Computed values

Q: What does r2SCAN with semicore states give for an O atom (bonded to 2 In and 1 Ga at 1.82 to 2.17 Å) in low-density a-InGaZnO$_{4}$ (ρ = 4.75 g/cm³) (defect-free, quenched sample 5) (remark: such values missed their lab check; a learned potential made the glass)?
A: The C_Q(¹⁷O) is 4.90 MHz.

Q: What does HSE06 hybrid DFT give for a gallium atom occupying a silicon lattice site in alpha-quartz SiO$_{2}$ (charge 0, spin 1/2, about C1 symmetry, nucleus: Si with 4 O at 1.59 to 1.69 Å, 1.69 Å from the atom with the most spin) (remark: HSE06, which gave the structure, may spread the hole too far; the isotropic part lacks core polarization)?
A: The ²⁹Si principal hyperfine coupling constant (smallest in magnitude) is 31.5 MHz, the median-magnitude eigenvalue of A(²⁹Si) is 33.7 MHz and the largest-magnitude principal component of A(²⁹Si) is 34.7 MHz.